First-principles data

Task: estimate the r2SCAN+rVV10 result for monoclinic I4LaSr(11-1) (space group C2/c, no. 15) (I-terminated, with I beneath).
Answer: directionally averaged tensile surface stress 0.3 N/m

Q: What does HSE06 give for the (101) surface of Cu2InGaTe4 (space group I-4) (ending in Te over In, from the bulk band edges)?
A: The conduction band minimum below the vacuum level is 3.93 eV.

Task: estimate the r2SCAN+rVV10 with HSE06 band edges result for a Te vacancy defect in orthorhombic BaSc2Te4 (space group Pnma, no. 62) (growth environment most conducive to this defect, lattice site 4c (0.38, 0.25, 0.53)) (remark: further charges may be stable).
Answer: formation energy (E_F = E_g/2) 1.07 eV

Q: What does HSE06 give for B on Si's site in hexagonal diamond Si (space group P63/mmc)?
A: The (-1/0) charge transition level above the VBM is 0.04 eV and the (-1/0) charge transition level below the CBM is 0.93 eV.
As measured, Si (Fd-3m) has a defect level above the valence band of 0.045 eV (for B, shallow acceptor). As measured, Si (phase not stated) has a defect level above the valence band of 0.046 eV (for B, 4.2 K, acceptor, optical ionisation energy, about 1e16 dopants per cm3, infrared absorption).

Task: estimate the DD-RSH-CAM result for S on the Zn site in 4H-SZn (2b site (1/3, 2/3, 0.25)).
Answer: (-2/-1) charge transition level above the VBM 2.85 eV and (-2/-1) charge transition level below the CBM 1.28 eV

Q: What does r2SCAN with HSE06 band edges give for an O vacancy defect in orthorhombic ordered Ba0.25Sr0.75O (space group Cmmm, no. 65) (Wyckoff position 4h (0.26, 0, 0.5)) (remark: further charges may be stable)?
A: The emission FWHM at 300 K for hole capture in charge state +1 is 0.49 eV.

Task: estimate the r2SCAN with HSE06 band edges result for a Nb vacancy defect in monoclinic AlNbO8Sr4 (space group P21/c, no. 14) (remark: further charges may be stable).
Answer: number of unpaired electrons in the +3 charge state 2, number of unpaired electrons in the +2 charge state 1, number of unpaired electrons in the +1 charge state 0.00, number of unpaired electrons in the 0 charge state 1, number of unpaired electrons in the -1 charge state 0.00 and number of unpaired electrons in the -5 charge state 0.00

Task: estimate the r2SCAN+rVV10 with HSE06 band edges result for Te on the I site in monoclinic BiITe (space group P21/m, no. 11) (remark: further charges may be stable).
Answer: number of unpaired electrons in the 0 charge state 1 and number of unpaired electrons in the -1 charge state 0.00